Calculated properties

With LDA, we obtain for an IrO<sub>4</sub>Ru(0 1 0) slab (Cmmm, No. 65) (film 12.6 angstroms in thickness) a work function of 6.17 eV.
With PBEsol, we obtain for the (11-20) surface of IrB (P-6m2) (10.6 Å film) a work function of 5.43 eV.
Calculations on the point defect Si<sub>In</sub><sup>0</sup> in a sheet of InS<sub>3</sub>Si (calculated in a cell of 30 atoms) with LDA (remark: doubtful) yield a work function of 5.08 eV.
Calculations on an Ir<sub>4</sub>MgSc<sub>5</sub>(1 0 1) slab (P4/mmm, No. 123) (film 12.3 angstroms in thickness) with PBEsol yield a work function of 3.80 eV.